Calculated properties

the gas-phase dissociation HfCl3(NHtBu)⁺ → HfCl3⁺ + NHtBu was studied in ωB97M-V//ωB97X-D3(BJ) (remark: not checked against measurements), where its dissociation energy (T = 0 K) equals 3.56 eV. the gas-phase dissociation GaCl2(NH2)⁺ → GaCl2⁺ + NH2 was studied in ωB97M-V//ωB97X-D3(BJ) (remark: not checked against measurements), where its dissociation energy (T = 0 K) equals 1.98 eV.